trigonal C1 Si1 Sn1 Ti1 [P3m1, no. 156] by GGA-PBE → heat of formation 0.57 eV/atom
trigonal In1 O3 Sc1 [P3m1, no. 156] by MACE-MPA-0+D3(BJ) (machine-learned potential) → heat of formation -2.57 eV/atom
orthorhombic Co1 Cr1 Mn2 [Pmm2, no. 25] by PET-OMat-S (machine-learned potential) → heat of formation 0.03 eV/atom
tetragonal Co4 Ge7 Zr4 [I4/mmm, no. 139] by GGA-PBE → heat of formation -0.62 eV/atom